Calculated properties

Task: estimate the r2SCAN+D3(BJ) result for C$_2$H$_6$Br$_5$SeTa [Cmc2$_1$] (+1.6% biaxial strain in the (100) plane).
Answer: reciprocal of the direction-averaged inverse hole effective mass 3.140 m_0, E(ε) − E(0) 0.573 meV per atom and mean in-plane stress (negative in compression) 0.311 GPa

Task: estimate the rSCAN result for Pd3In [Pm-3m].
Answer: electronic density of states near the Fermi level (within about 0.2 eV) 0.752 states/eV per atom and average band velocity magnitude at E$_F$ 3.693 10⁵ m/s

Q: What does rev-vdW-DF2 give for TiSn$_2$VSe$_3$S$_5$ [Pm]?
A: The volume is 22.0 Å^3/atom.

Task: estimate the DFT (LDA) result for Mn$_3$Pb [P4mm].
Answer: magnetization M 0.00 Bohr magnetons per atom

Task: estimate the DFT (PBEsol) result for Co3IrGe4 [C2/m].
Answer: electronic density of states near the Fermi level (within about 0.2 eV) 0.568 states/eV per atom

Q: What does DFT (r2SCAN) give for Rb2MoWCl12 [R-3m] (+1.5% biaxial strain in the (0001) plane)?
A: The magnetization M is 0.12 Bohr magnetons per atom.

Task: estimate the TASK result for CH$_3$Br [P2$_1$/c] (remark: doubtful).
Answer: reciprocal of the direction-averaged inverse hole effective mass 3.538 m_0

Task: estimate the mBEEF result for Ta3Ru4Cu [Pmmm] (+2% uniaxial strain along [001]).
Answer: electronic density of states near the Fermi level (within about 0.2 eV) 0.301 states/eV per atom